DFT results

Compound & Space group & Case & Method & Remark & Result \\
\hline
Mg$_2$La & Fd$\bar{3}$m & - & r²SCAN & - & density of states within about 0.2 eV of the Fermi level 0.777 states/eV per atom \\
cubic rhenium trioxide & Pm$\bar{3}$m & (111) in-plane biaxial strain of -1% & GGA-PBEsol & doubtful & density of states within about 0.2 eV of the Fermi level 0.213 states/eV per atom \\
ZrHfCN & P4/mmm & on the lattice of TiHfCN & PBE+SOC & - & density of states within about 0.2 eV of the Fermi level 0.217 states/eV per atom; mean Fermi velocity 8.843 10⁵ m/s \\
TiTaNb2C4 & P4/mmm & - & GGA-PBEsol & - & density of states within about 0.2 eV of the Fermi level 0.320 states/eV per atom \\
NbPt$_2$ & Immm & in the unit cell of VPt$_2$ & optB88-vdW & - & density of states within about 0.2 eV of the Fermi level 0.475 states/eV per atom; mean Fermi velocity 6.882 10⁵ m/s \\
W$_3$Ag & Pm$\bar{3}$m & - & r²SCAN & - & density of states within about 0.2 eV of the Fermi level 0.504 states/eV per atom; mean Fermi velocity 6.781 10⁵ m/s; Drude plasma energy (mean over directions) 6.412 eV; resistivity times mean free path, ρλ (mean over directions) 8.713 10⁻¹⁶ Ω m² \\
rock-salt zirconium monocarbide & - & - & GGA-PBEsol & - & density of states within about 0.2 eV of the Fermi level 0.153 states/eV per atom; mean Fermi velocity 5.633 10⁵ m/s; Drude plasma energy (mean over directions) 3.164 eV; resistivity times mean free path, ρλ (mean over directions) 31.52 10⁻¹⁶ Ω m² \\
ThCr2Si2-type SrCo$_2$Si$_2$ & - & - & GGA-PBEsol & - & density of states within about 0.2 eV of the Fermi level 0.454 states/eV per atom; shear modulus (Hill average) 68.51 GPa; Young's modulus (Hill average) 163.4 GPa; elastic constant C11 210.9 GPa; elastic constant C12 69.22 GPa; elastic constant C13 58.39 GPa \\
TaIrCu2 & P4/mmm & - & GGA-PBEsol & - & density of states within about 0.2 eV of the Fermi level 0.911 states/eV per atom; mean Fermi velocity 3.569 10⁵ m/s; shear modulus (Hill average) 57.75 GPa; Young's modulus (Hill average) 159.6 GPa; elastic constant C11 305.2 GPa; elastic constant C12 256.7 GPa \\
hexagonal vanadium diboride & - & +4.5% [0001]/[11$\bar{2}$0] shear strain & GGA-PBE & - & density of states within about 0.2 eV of the Fermi level 0.394 states/eV per atom; mean Fermi velocity 4.978 10⁵ m/s; Drude plasma energy (mean over directions) 6.122 eV; resistivity times mean free path, ρλ (mean over directions) 7.118 10⁻¹⁶ Ω m² \\
TiTaCN & P3m1 & - & GGA-PBEsol & - & density of states within about 0.2 eV of the Fermi level 0.273 states/eV per atom; mean Fermi velocity 4.332 10⁵ m/s; shear modulus (Hill average) 163.4 GPa; Young's modulus (Hill average) 415.9 GPa; elastic constant C11 588.7 GPa; elastic constant C12 177.3 GPa \\
hexagonal close-packed lanthanum & - & - & GGA-PBEsol & doubtful & density of states within about 0.2 eV of the Fermi level 1.829 states/eV per atom \\
TaMo & Cmmm & - & DFT-LDA & - & density of states within about 0.2 eV of the Fermi level 0.620 states/eV per atom; mean Fermi velocity 7.381 10⁵ m/s \\
TiTaNbAl$_5$ & P4/mmm & - & rSCAN & - & density of states within about 0.2 eV of the Fermi level 0.309 states/eV per atom \\
hcp Re & P63/mmc & at 2 GPa & GGA-PBE & - & density of states within about 0.2 eV of the Fermi level 0.866 states/eV per atom; mean Fermi velocity 5.402 10⁵ m/s \\
hcp magnesium metal & - & (10$\bar{1}$0) in-plane biaxial strain of +3% & GGA-PBEsol & - & density of states within about 0.2 eV of the Fermi level 0.419 states/eV per atom; Drude plasma energy (mean over directions) 7.827 eV; resistivity times mean free path, ρλ (mean over directions) 9.560 10⁻¹⁶ Ω m²; mean in-plane stress, positive in tension 1.470 GPa \\